First-principles data

| Crystal | Symmetry | System | Method | Typical distance from Mn to the nearest Mn [Å] | Typical distance from Mn to the nearest Ru [Å] | Typical distance from Ru to the nearest Ru [Å] |
|---|---|---|---|---|---|---|
| Ru | P63/mmc | randomly placed Mn atoms on Ru sites, 3.1 per 100 lattice sites, begun with parallel moments | PBEsol | 3.69 | 2.58 | 2.61 |